DFT results

## ordered CuAlTe₀.₅S₁.₅ (space group No. 5), (101) surface plane
r²SCAN+rVV10 results
γ_surf: 0.7 J/m2

## Al₃Mo (space group No. 71)
DFT (r2SCAN) results
theoretical band gap Eg: 0.0 eV
observed: Al3Mo (phase not stated): band gap = 0 eV (metallic, no gap)

## Ag2In2Te3S (space group C2), (110) surface
r²SCAN+rVV10 results
depth of the conduction band minimum below the vacuum level in semilocal DFT: 4.53 eV
ionization energy (IE) calculated with a semilocal XC functional: 5.24 eV

## ordered Mg₀.₅Hg₀.₅Se (space group No. 31)
DFT (r2SCAN) results
mean atomic volume: 28 Å^3/atom

## AgPtTe₄ (space group No. 10)
DFT (r2SCAN) results
ΔEf: -0.2 eV/atom

## Co₈Fe₄Ga₃Si (space group No. 166)
DFT (r2SCAN) results
shear modulus of elasticity: 110 GPa
modulus of elasticity: 281 GPa

## In₂O₉Sc₄ (space group No. 165), (01-12) surface plane
the study of adsorption in HSE06 (starting from r²SCAN's structures) results
ΔE_F* (HSE06): 1.12 eV

## CuSnTi (space group No. 186)
DFT (r2SCAN) results
ΔEf: -0.2 eV/atom

## AgAlZn₂ (space group No. 166)
r²SCAN+rVV10 results
elongation of the crystal's equilibrium form: 1.15
flatness of the equilibrium crystal habit: 1
percentage of total facet area from the dominant form in the equilibrium morphology: 37 %
weighted surface energy of the Wulff shape: 1.077 J/m2
E_form (5 nm NP): 0.137 eV/atom
ECS sphericity: 0.92

## Cu₈HgMn₇O₁₆ (space group No. 2)
r²SCAN+U results
mean atomic volume: 12 Å^3/atom

## pentatitanium trisilicide (space group No. 193)
r²SCAN+rVV10 results
ΔEf: -0.8 eV/atom
observed: formation enthalpy = -138.4 kcal/mol (298 K)

## HgMg₇O₁₂Zn₄ (space group No. 156)
r²SCANh results
ΔEf: -2.2 eV/atom